Simulation summary

compound & system & method & remark & mean adsorption energy per O atom (O taken from gaseous H2O minus H2, negative if exothermic) [eV] \\
\hline
a layer of atomic O on the Ni/Si-terminated NiSi(010) surface & axes b < a < c, 10.4 O atoms/nm² & RPBE on rescaled rev-vdW-DF2 geometries & the same calculation in rev-vdW-DF2 missed its lab check on pure metals & -0.82 \\
layer of atomic O on the Si/Ti-terminated C54-TiSi2(131) surface & axes a < b < c, 9.5 O atoms/nm² & r2SCAN+rVV10 on rescaled rev-vdW-DF2 geometries & the same calculation in rev-vdW-DF2 missed its lab check on pure metals & -1.66 \\